{"compound": "Sr2Pt8Sb5P7", "space_group": "P1", "method": "optB88-vdW", "remark": "doubtful: it includes the strain energy of another functional's geometry", "energy of mixing from SrPt4Sb6 and SrPt4P6 in the C2/c structure [meV/atom]": 71.20}